| formula | method | remark | result |
|---|---|---|---|
| LaYO3–BaHfxSn1−xO3 (x = 0.75) heterointerface on a (001) BaHf0.75Sn0.25O3 substrate | a dielectric-dependent hybrid+SOC | this method failed a lab check: barrier for electrons | CBO (second layer relative to the first layer) -1.375 eV |
| Pm-3m TiRu(110) on F-43m BP(110) | r2SCAN+rVV10 with HSE06 band edges | this method failed a lab check: a barrier's change between two metals on one substrate | Schottky barrier height for electrons 0.97 eV; Schottky barrier height for holes 0.98 eV |
| Hf2Ta2O9 gate dielectric on Si | r2SCAN with hybrid band edges | a learned potential made the glass; this method failed its lab check | CBO (insulator relative to the semiconductor) 1.043 eV; VBO (semiconductor relative to the insulator) 3.718 eV |
| cubic MgAu(100)/orthorhombic LaOS(111) interface | r2SCAN+rVV10 | this method failed a lab check: work of separation | work of separation W_sep 1.69 J m⁻² |
| Tl(0001) on AlF3(01−12) (rhombohedral trifluoride structure) | r2SCAN+rVV10 with HSE06 band edges | - | Schottky barrier height for electrons 1.32 eV |
| cubic ZnSe(100) on an orthorhombic AlInN2(100) [wurtzite (11-20)] substrate | r2SCAN+rVV10 with HSE06 band edges | - | VBO (film relative to the substrate) 0.02 eV; CBO (film relative to the substrate) -0.16 eV |
| film of tetragonal ZrS(001) on orthorhombic InPO4(011) | r2SCAN+rVV10 with HSE06 band edges | this method failed a lab check: a barrier's change between two metals on one substrate | Schottky barrier height for electrons 0.93 eV; Schottky barrier height for holes 3.60 eV |
| film of ScNiSi on Ga2AsSb(001) | r2SCAN with HSE06 band edges | this method failed its lab check | Schottky barrier height for electrons -0.01 eV; Schottky barrier height for holes 0.43 eV |
| crystalline Ir3Ru in contact with Al2O3 | r2SCAN with HSE06 band edges | a learned potential made the glass; doubtful | Schottky barrier height for holes 3.301 eV |
| tetragonal BaTiO3(100)/orthorhombic PdP2O6(210) interface | r2SCAN+rVV10 | - | work of separation W_sep 0.76 J m⁻²; shortest interatomic distance across the interface 2.74 Å; interface dipole Δ -3.68 eV |
| PtO2 on WSi2N4 | r2SCAN+rVV10 | - | interlayer binding energy per unit area 20.42 meV Å⁻²; interlayer separation 2.839 Å; interface dipole Δ 0.16 eV |
| cubic GaAs(100) on a cubic GaP(100) substrate, lattice match 2 | r2SCAN+rVV10 with dielectric-dependent hybrid r2SCAN band edges | this method missed its lab check | CBO (film relative to the substrate) -0.45 eV |
| film of TaIr3 on AlN(0001) | r2SCAN with HSE06 band edges | this method failed its lab check | Schottky barrier height for electrons 3.39 eV; Schottky barrier height for holes 2.22 eV |
| BexCa1−xO (x = 0.9) gate dielectric on 4H-SiC | r2SCAN with hybrid band edges | a learned potential made the glass; this method failed a lab check: barrier for electrons | CBO (insulator relative to the semiconductor) 1.652 eV |
| Hg0.25Zn0.75S0.8125Te0.1875/Zn0.625Mg0.375S0.4375Se0.5625 on GaAs(001) | HSE06+SOC | - | CBO (second layer relative to the first layer) 0.640 eV; VBO (first layer relative to the second layer) 0.595 eV; theoretical energy gap of the first layer 1.754 eV; theoretical energy gap of the second layer 2.989 eV |
| Pmmn Cu3Sn(001) on I4/mmm Sr2TiO4(110) | r2SCAN+rVV10 with HSE06 band edges | this method failed a lab check: a barrier's change between two metals on one substrate | Schottky barrier height for electrons 0.64 eV; Schottky barrier height for holes 2.89 eV |